Computed values

## hcp Pt [#194]
optB86b-vdW results
density of states within about 0.2 eV of the Fermi energy: 1.942 states/eV per atom
⟨v<sub>F</sub>⟩: 3.656 10⁵ m/s

## L12 FePd<sub>3</sub>
DFT (r2SCAN) results
density of states within about 0.2 eV of the Fermi energy: 0.625 states/eV per atom
⟨v<sub>F</sub>⟩: 3.840 10⁵ m/s
spin polarization around the Fermi energy: -49.43 %
maximum local spin moment: 3.523 μB
lab value: ordered moment = 3 μB (Cu3Au (L1_2) type, ordered, for Fe, extrapolated to 0 K, neutron diffraction and magnetization)